DFT results

Calculations on BaSc2S3 (P-3m1) with r²SCAN yield a lattice parameter a of 3.848 Å, a cell parameter along the c axis of 10.06 Å, a mass per unit volume of 4.165 g cm⁻³, an average nearest-neighbor distance ⟨dNN⟩ of 2.710 Å and a shortest interatomic contact of 2.623 Å.
With PBEsol, we obtain for Ce_Tb in TbKS2 (R-3m) (1 in 7) (remark: doubtful) a lattice parameter a of 4.036 Å, a cell parameter along the c axis of 21.71 Å, a ⟨dNN⟩ (dopant site, 6-fold coordination) of 2.776 Å and a relative change in volume per atom of 1.102 %.